According to r²SCAN+rVV10, the band of the O-H stretch of weakly hydrogen-bonded OH bonded to Si (the lower in wavenumber of 2 such; one mode per cell) at the reacting site before the step Zr-O-H* + HfCl4 → Zr-O-HfCl3* + HCl (earlier: ZrCl4 binds at O-H and loses Cl as HCl, then H2O replaces the grafted group's Cl with OH, releasing HCl (three times)) on (101) surface of α-cristobalite SiO2 with 4.9 Q³ silanols/nm² (A_cell = 1.6 nm²) (remark: such values missed their lab check in r2SCAN+rVV10) has an ω_harm of 3688 1/cm and a harmonic wavenumber with deuterium substituted for hydrogen of 2687 1/cm.